First-principles data

Q: What does HSE12 give for the (001) face of InLa2 in Pnma (19.5 Å slab)?
A: The calculated Eg is 0.00 eV.